CuSiTa₄ in I422, tetragonal by r²SCAN => resistivity–mean free path product along the worst axis 25.6 ×10⁻¹⁶ Ω m²
Pb3VBr8 in R-3m by HSE => calculated smallest direct gap 2.89 eV, calculated Eg (with SOC) 2.45 eV
CrSbTe4 in C2/m by r2SCAN+rVV10 => rigidity modulus 12.3 GPa, Young's modulus E 33.3 GPa, Poisson's ratio ν 0.36, ρ_calc 6.56 g/cm3, bulk modulus −V(∂P/∂V) 36.0 GPa, A^U 6.2
MgIr2Sn2 in P-3m1 by r²SCAN => first-neighbor distance r(Ir–Sn) 2.67 Å, first-neighbor distance r(Mg–Ir) 2.75 Å
TaRuRhZn in F-43m by r²SCAN => stiffness matrix element C11 373 GPa, stiffness matrix element C12 184 GPa, stiffness matrix element C44 130 GPa
Bi₆PdRh in C2/m, monoclinic by r2SCAN+rVV10 => plasma frequency 2.57 eV, rms band velocity at the Fermi level 4.26 ×10⁵ m/s, ρ·λ 33.7 ×10⁻¹⁶ Ω m², lowest plasma frequency ωp 2.45 eV, maximum plasma frequency 2.66 eV, resistivity–mean free path product along the best axis 32.0 ×10⁻¹⁶ Ω m²
C₁₄H₁₆ in P1̄, triclinic by r2SCAN+rVV10 => heat of formation 0.05 eV atom⁻¹
Sr3AlAs3 in Pnma by HSE => calculated smallest direct gap 1.20 eV, calculated Eg (with SOC) 1.15 eV
theta-CuGa₂ by r²SCAN => resistivity–mean free path product along the worst axis 13.1 ×10⁻¹⁶ Ω m²
PaCmO₄ in R3̄m, rhombohedral by r²SCAN => energy separation to the next valence band of the same spin 0.07 eV
Nb3WMo6 in P21/m by r²SCAN => dNN(Mo–Mo) 2.71 Å, first-neighbor distance r(Nb–Mo) 2.73 Å, first-neighbor distance r(W–Mo) 2.73 Å
CrF₁₂Ta₂ in P1̄, triclinic by r2SCAN+U+rVV10 => opposite-spin valence band edge below the VBM 4.90 eV, opposite-spin CBM relative to the overall CBM 0.20 eV